{"formula": "amorphous Al2O3 surface bearing 7.2 OH groups per nm²", "case": "reaction O-H* + HfCl4 → O-HfCl3* + HCl at a full inhibitor layer of butylphosphonic acid (bound by BuPO3H2 + OH* → PC4H10O3* + H2O; 5.4 per nm²), 1.11 nm² periodic slab, gas held at 10 Pa", "xc": "transition-state theory on optB88-vdW//r2SCAN+rVV10", "remark": "not checked against measurements; from a constrained structure, not a true saddle; one patch of a glass that a learned potential made; the reference layer relaxed to a lower form; the slab has a lower form; with estimated vibrations", "log10 of the rate constant from the adsorbed state in s⁻¹ at 250 °C": -53.8}
{"formula": "bare TiN(100) surface", "case": "reaction [C2H3O2]* + Ru(EtCp)(dmpd) → dmpd* + [C2H3O2]Ru(EtCp)* (Ru(EtCp)(dmpd) = (2,4-dimethylpentadienyl)(ethylcyclopentadienyl)ruthenium) at a full inhibitor layer of acetic acid (bound by AcOH → C2H3O2* + ½ H2; 5.6 per nm²), less one molecule per cell,, 1.78 nm² periodic slab, gas held at 10 Pa", "xc": "transition-state theory on optB88-vdW//r2SCAN+rVV10", "remark": "not checked against measurements; from a constrained structure, not a true saddle; with estimated vibrations", "log10 of the rate constant from the adsorbed state in s⁻¹ at 250 °C": -29.4}
{"formula": "bare Ru(0001)", "case": "reaction Ru(C6H6)(chd) → Ru(chd)* + C6H6* (Ru(C6H6)(chd) = (benzene)(1,3-cyclohexadiene)ruthenium) at a full inhibitor layer of acetic acid (bound by AcOH → C2H3O2* + ½ H2; 7.6 per nm²), less one molecule per cell,, 1.57 nm² cell, gas at 10 Pa", "xc": "transition-state theory on optB88-vdW//r2SCAN+rVV10", "remark": "not checked against measurements; a structure isn't fully relaxed; a surface atom is drawn up, over an unknown barrier; from a constrained structure, not a true saddle; its electronic state is in doubt; with estimated vibrations", "log10 of the rate constant from the adsorbed state in s⁻¹ at 250 °C": -51.1}
{"formula": "amorphous Ta2O5 with 4.7 OH per nm²", "case": "reaction O-[C5H13O2Si]* + Hf(NMe2)4 → O-Hf(NMe2)3* + [C5H13O2Si]NMe2 (Hf(NMe2)4 = tetrakis(dimethylamido)hafnium) at a full inhibitor layer of trimethoxy(propyl)silane (bound by Si(nPr)(OMe)3 + H* → SiC5H13O2* + CH4O; 1.6 per nm²), 1.27 nm² cell, gas at 10 Pa", "xc": "transition-state theory on optB88-vdW//r2SCAN+rVV10", "remark": "not checked against measurements; an unconfirmed saddle; one patch of a glass that a learned potential made; the slab has a lower form; with estimated vibrations", "log10 of the rate constant from the adsorbed state in s⁻¹ at 250 °C": -11.1}
{"formula": "amorphous HfO2 surface bearing 6.7 OH groups per nm²", "case": "reaction O-[C6H11]* + HfCp(NMe2)3 → O-Hf(C5H5)(NMe2)2* + [C6H11]NMe2 (HfCp(NMe2)3 = (cyclopentadienyl)tris(dimethylamido)hafnium) at a full inhibitor layer of 3-hexyne (bound by hexyne + H* → C6H11*; 2.5 per nm²), 1.19 nm² periodic slab, gas held at 10 Pa", "xc": "transition-state theory on HSE06-D3(BJ)//r2SCAN+rVV10", "remark": "not checked against measurements; a higher saddle may lie on the way; an unconfirmed saddle; one patch of a glass that a learned potential made; with estimated vibrations", "log10 of the rate constant from the adsorbed state in s⁻¹ at 250 °C": -16.4}
{"formula": "amorphous SiO2 surface bearing 4.1 OH groups per nm²", "case": "reaction O-[C5H13O2Si]* + Ru(EtCp)(dmpd) → O-Ru(EtCp)* + [C5H13O2Si]dmpd (Ru(EtCp)(dmpd) = (2,4-dimethylpentadienyl)(ethylcyclopentadienyl)ruthenium) at a full inhibitor layer of trimethoxy(propyl)silane (bound by Si(nPr)(OMe)3 + H* → SiC5H13O2* + CH4O; 2.8 per nm²), less one molecule per cell,, 1.45 nm² periodic slab, gas held at 10 Pa", "xc": "transition-state theory on ωB97M-V//r2SCAN+rVV10", "remark": "not checked against measurements; a higher saddle may lie on the way; from a constrained structure, not a true saddle; one patch of a glass that a learned potential made; the slab has a lower form; with estimated vibrations", "log10 of the rate constant from the adsorbed state in s⁻¹ at 250 °C": -15.9}
{"formula": "amorphous Si3N4 with surface densities of 4.3 NH2 and 4.3 NH per nm²", "case": "reaction [C5H7O2]* + HfCl4 → Cl* + [C5H7O2]HfCl3 at a full inhibitor layer of acetylacetone (enol) (bound by Hacac + NH2* → C5H7O2* + NH3; 3.4 per nm²), less one molecule per cell,, 1.16 nm² periodic slab, gas held at 10 Pa", "xc": "transition-state theory on optB88-vdW//r2SCAN+rVV10", "remark": "not checked against measurements; an unconfirmed saddle; its edge-sharing tetrahedra may be unusually reactive; one patch of a glass that a learned potential made; the slab has a lower form; with estimated vibrations", "log10 of the rate constant from the adsorbed state in s⁻¹ at 250 °C": -6.0}
{"formula": "Mo (110), bare", "case": "reaction [C2H5O]* + Mo(cht)(CO)3 → [C2H5O]Mo(cht)(CO)2* + CO (Mo(cht)(CO)3 = tricarbonyl(cycloheptatriene)molybdenum) at a full inhibitor layer of ethanol (bound by EtOH → C2H5O* + ½ H2; 5.9 per nm²), less one molecule per cell,, 1.54 nm² periodic slab, gas held at 10 Pa", "xc": "transition-state theory on optB88-vdW//r2SCAN+rVV10", "remark": "not checked against measurements; from a constrained structure, not a true saddle; the reference layer relaxed to a lower form; the top may be a constrained point on the way into the layer; with estimated vibrations", "log10 of the rate constant from the adsorbed state in s⁻¹ at 250 °C": -2.9}
{"formula": "Cu (111), bare", "case": "reaction BuPO3H2 → C4H10O3P* + H* (by C-H scission; BuPO3H2 = butylphosphonic acid), 1.48 nm² periodic slab, gas held at 10 Pa", "xc": "transition-state theory on rev-vdW-DF2//r2SCAN+rVV10", "remark": "this method missed its lab check on sticking probabilities; with estimated vibrations", "log10 of the rate constant from the adsorbed state in s⁻¹ at 250 °C": -0.9}
{"formula": "W (110), bare", "case": "reaction [C2H6N]* + AlMe2(OiPr) → Me* + [C2H6N]AlMe(OiPr) (AlMe2(OiPr) = isopropoxodimethylaluminium) at a full inhibitor layer of bis(dimethylamino)dimethylsilane (bound by SiMe2(NMe2)2 → SiC4H12N* + C2H6N*; 1.3 per nm²), 1.48 nm² periodic slab, gas held at 10 Pa", "xc": "transition-state theory on optB88-vdW//r2SCAN+rVV10", "remark": "not checked against measurements; from a constrained structure, not a true saddle; the top may be a constrained point on the way into the layer; with estimated vibrations", "log10 of the rate constant from the adsorbed state in s⁻¹ at 250 °C": -0.8}
{"formula": "Si(110), with one H on each top Si atom", "case": "reaction SnCl4 → SnCl3* + Cl* (opening one of the surface's Si-Si bonds), 1.25 nm² cell, gas at 10 Pa", "xc": "transition-state theory on HSE06-D3(BJ)//r2SCAN+rVV10", "remark": "r2SCAN+rVV10 missed its lab check on sticking probabilities; a lower path may exist; with estimated vibrations", "log10 of the rate constant from the adsorbed state in s⁻¹ at 250 °C": -9.1}
{"formula": "hydroxylated m-ZrO2(-111), bridging OH coverage 4.5 nm⁻²", "case": "reaction O-[C3H9Si]* + Ru(EtCp)2 → O-Ru(EtCp)* + [C3H9Si]EtCp (Ru(EtCp)2 = bis(ethylcyclopentadienyl)ruthenium) at a full inhibitor layer of (dimethylamino)trimethylsilane (bound by SiMe3(NMe2) + H* → SiC3H9* + C2H7N; 3.0 per nm²), 1.33 nm² periodic slab, gas held at 10 Pa", "xc": "transition-state theory on optB88-vdW//r2SCAN+rVV10", "remark": "not checked against measurements; from a constrained structure, not a true saddle; with estimated vibrations", "log10 of the rate constant from the adsorbed state in s⁻¹ at 250 °C": -46.4}
{"formula": "amorphous TiO2 surface bearing 4.1 OH groups per nm²", "case": "reaction RuCp2 → Ru(C5H5)* + C5H5* (RuCp2 = bis(cyclopentadienyl)ruthenium), 1.46 nm² periodic slab, gas held at 10 Pa", "xc": "transition-state theory on optB88-vdW//r2SCAN+rVV10", "remark": "r2SCAN+rVV10 missed its lab check on sticking probabilities; a higher saddle may lie on the way; one patch of a glass that a learned potential made; the saddle covers only part of the step; with estimated vibrations", "log10 of the rate constant from the adsorbed state in s⁻¹ at 250 °C": -10.5}
{"formula": "amorphous InGaZnO4 surface bearing 6.9 OH groups per nm²", "case": "reaction Hf(NMe2)4 → Hf(NMe2)3* + NMe2* (Hf(NMe2)4 = tetrakis(dimethylamido)hafnium), 1.16 nm² periodic slab, gas held at 10 Pa", "xc": "transition-state theory on HSE06-D3(BJ)//r2SCAN+rVV10", "remark": "r2SCAN+rVV10 missed its lab check on sticking probabilities; a lower, reacted state exists; crowded by its periodic images; one patch of a glass that a learned potential made; the saddle may be that of another motion; the slab has a lower form; with estimated vibrations", "log10 of the rate constant from the adsorbed state in s⁻¹ at 250 °C": 3.2}